Simulation summary

Crystal, Symmetry, Functional, Remark, E_form [eV per atom], experiment
HfZrSi2O8, I-4, MS2, doubtful: it includes the strain energy of another functional's geometry, -3.11, -
LaIr2, Fd-3m, WC, doubtful: it includes the strain energy of another functional's geometry, -0.68, -
SnSb2O6, R3, PBE+D3(BJ), -, -1.31, -
VPO5, C2/m, PBEsol, -, -2.32, VPO5 (phase not stated): formation enthalpy -1658.5 kJ/mol (298 K)
LuCu2Tl, Fm-3m, r²SCAN, doubtful: it includes the strain energy of another functional's geometry, -0.18, -
GeSiCSn, Pmm2, revTPSS, doubtful: it includes the strain energy of another functional's geometry, 0.35, -
Hf2WMo2C5, R-3m, PBEsol, -, -0.35, -
Zn8S4Se3Te, P3m1, PBEsol, doubtful: it includes the strain energy of another functional's geometry, -0.67, -
InGaP2, P4/mmm, SevenNet-0 (machine-learned potential), -, 0.13, -
InGaN2, P3m1, PET-OMat-S (machine-learned potential), -, -0.17, -
Mg2Hg3Se5, Imm2, RPBE, -, -0.77, -
EuMn4P12, Im-3, PBE+U, -, -0.45, -
Co2CuAl2, I4/mmm, LAK, doubtful: it includes the strain energy of another functional's geometry, -0.22, -
SnGeS2, P4/nmm, WC, doubtful: it includes the strain energy of another functional's geometry, -0.23, -
Ti4Pt3NiSi8, Pm, PBEsol, doubtful: it includes the strain energy of another functional's geometry, -0.55, -
WTaFe2, Fm-3m, SevenNet-l3i5 (machine-learned potential), -, -0.16, -
Hf3ZrS8, P-4m2, SevenNet-0 (machine-learned potential), -, -1.39, -
Ti3AlB, Pm-3m, PBE, -, -0.40, -
AgAuCuBi, P3m1, PBEsol, -, 0.27, -
Fe6PtPd5, P4/mmm, PBE, -, -0.09, -
Nb5Se4, I4/m, vdW-DF, doubtful: it includes the strain energy of another functional's geometry, -0.57, -
BaGaBO3F2, P-62c, SevenNet-0 (machine-learned potential), -, -2.82, -
ZnF2, Fm-3m, SevenNet-0 (machine-learned potential), -, -2.16, "ZnF2 (P42/mnm): formation enthalpy -764.4 kJ/mol (298 K, fluorine bomb calorimetry)"
Nb4CN3, Cmmm, PBEsol, -, -1.08, -
high tridymite (SiO2), -, PBE, -, -2.80, "SiO2 (α-quartz, P3121): formation enthalpy -217.5 kcal/mol (rotating-bomb calorimetry)"
Zr3Si3N8, P-6, PBE, -, -1.09, -
InGaScAlS6, R3, WC, -, -1.10, -
Sr2ScNbO6, P4/mmm, SevenNet-0 (machine-learned potential), -, -3.07, -
Cr3FeO6, R3, PBE, -, -1.80, -
InBN2, C2/m, SevenNet-l3i5 (machine-learned potential), doubtful: it includes the strain energy of another functional's geometry, -0.04, -
In2GaAl2Sb5, Cm, LDA, doubtful: it includes the strain energy of another functional's geometry, -0.09, -
Ge2BiSb3Se8, C222, rev-vdW-DF2, doubtful: it includes the strain energy of another functional's geometry, -0.18, -